| Compound | Space group | Case | Theory | Remark | Result |
|---|---|---|---|---|---|
| Zn2MgS3 | I-4m2, No. 119 | +0.75% shear strain between [001] and [110] | MACE-MPA-0 (machine-learned potential) | - | energy relative to the unstrained cell 0.134 meV/atom; shear stress 0.268 GPa |
| clausthalite (PbSe) | - | +5.4% shear strain between [001] and [110] | DFT-r2SCAN | - | energy relative to the unstrained cell 4.899 meV/atom; shear stress 0.986 GPa |
| SiGe | Fmmm, No. 69 | -1% biaxial strain in the (001) plane | Tersoff (force field) | - | energy relative to the unstrained cell 2.163 meV/atom; mean in-plane stress, positive in tension -1.545 GPa |
| SnPbS2 | R-3m, No. 166 | +1.5% biaxial strain in the (0001) plane | CHGNet 0.3.0 (machine-learned potential) | - | energy relative to the unstrained cell 0.734 meV/atom; mean in-plane stress, positive in tension 0.317 GPa |
| CsCl-type KH | Pm-3m | +2.4% biaxial strain in the (001) plane | optPBE-vdW | - | energy relative to the unstrained cell 3.105 meV/atom; mean in-plane stress, positive in tension 1.168 GPa |
| GeSb4Se7 | P-3m1 | +1.5% shear strain between [1-100] and [0001] | rVV10 | - | energy relative to the unstrained cell 0.549 meV/atom; shear stress 0.433 GPa |
| ScAcTeO6 | P312, No. 149 | +2% uniaxial strain along [0001] | MACE-MPA-0+D3(BJ) (machine-learned potential) | - | energy relative to the unstrained cell 2.144 meV/atom; uniaxial stress, positive in tension 2.362 GPa |
| Hg2Li2PSb | R3m, No. 160 | -1% uniaxial strain along [1-100] | HISS+SOC | - | energy relative to the unstrained cell 0.464 meV/atom; uniaxial stress, positive in tension -0.714 GPa |
| Y2AlN3 | Immm | +2.4% biaxial strain in the (010) plane | r2SCAN+D3(BJ)-ATM | - | energy relative to the unstrained cell 16.42 meV/atom; mean in-plane stress, positive in tension 8.125 GPa |
| β-Sn | I41/amd | -3.6% uniaxial strain along [100] | HSE12s | doubtful | energy relative to the unstrained cell 6.701 meV/atom |
| Sc4PSe3 | Pm-3m, No. 221 | -2% biaxial strain in the (111) plane | PET-OMAD-S (machine-learned potential) | - | energy relative to the unstrained cell 5.920 meV/atom; mean in-plane stress, positive in tension -2.566 GPa |
| stannite HgCu2GeS4 | - | +1% biaxial strain in the (110) plane, other dimensions held | DFT-r2SCAN | - | energy relative to the unstrained cell 2.144 meV/atom; mean in-plane stress, positive in tension 1.687 GPa |
| NbAlO4 | Cmmm, No. 65 | +2% biaxial strain in the (100) plane | DFT-PBEsol | - | energy relative to the unstrained cell 14.09 meV/atom; mean in-plane stress, positive in tension 10.61 GPa |
| Ag3Pt | Pm-3m, No. 221 | +2% biaxial strain in the (111) plane | PET-OMAD-S (machine-learned potential) | - | energy relative to the unstrained cell 8.301 meV/atom; mean in-plane stress, positive in tension 3.981 GPa |
| rock-salt CdS | Fm-3m | +1% uniaxial strain along [111] | MS-B86bl | - | energy relative to the unstrained cell 0.479 meV/atom; uniaxial stress, positive in tension 0.920 GPa |
| orthorhombic PtSi | Pnma, No. 62 | -1.5% biaxial strain in the (100) plane | SevenNet-l3i5 (machine-learned potential) | - | energy relative to the unstrained cell 4.054 meV/atom; mean in-plane stress, positive in tension -2.786 GPa |
| skippenite (Bi2Se2Te) | R-3m | +1.5% biaxial strain in the (0001) plane, other dimensions held | DFT (LDA) | - | energy relative to the unstrained cell 4.371 meV/atom; mean in-plane stress, positive in tension 1.619 GPa |
| PbSn2Si | I-42d, No. 122 | -1% uniaxial strain along [110] | MACE-MPA-0 (machine-learned potential) | - | energy relative to the unstrained cell 0.225 meV/atom; uniaxial stress, positive in tension -0.220 GPa |
| Zn4HgS5 | I-4, No. 82 | +1.6% biaxial strain in the (001) plane, other dimensions held | Stillinger-Weber (force field) | - | energy relative to the unstrained cell 5.495 meV/atom; mean in-plane stress, positive in tension 2.537 GPa |
| MgRaPH | P3m1, No. 156 | -1% biaxial strain in the (0001) plane | DFT-PBEsol | - | energy relative to the unstrained cell 1.599 meV/atom; mean in-plane stress, positive in tension -1.142 GPa |
| Ba3Sc2ZrO9 | P-3m1 | +4.5% biaxial strain in the (11-20) plane, other dimensions held | DFT-PBEsol | doubtful: two programs disagree under PBEsol | energy relative to the unstrained cell 50.90 meV/atom |
| RbSiH2 | C2, No. 5 | +1% biaxial strain in the (100) plane | DFT-r2SCAN | - | energy relative to the unstrained cell 0.291 meV/atom; mean in-plane stress, positive in tension 0.184 GPa |
| Al2InNAs2 | P3m1, No. 156 | -1% biaxial strain in the (0001) plane | rMS-RPBEl | - | energy relative to the unstrained cell 2.440 meV/atom; mean in-plane stress, positive in tension -1.776 GPa |
| ZnCu2SiS2Se2 | Fmm2, No. 42 | -2% biaxial strain in the (001) plane | DFT-r2SCAN | - | energy relative to the unstrained cell 5.019 meV/atom; mean in-plane stress, positive in tension -2.108 GPa |